When AlSiP (Cm) is calculated with SOGGA (remark: doubtful), the average high-frequency dielectric constant is 10.44 and the directionally averaged long-wavelength refractive index is 3.230.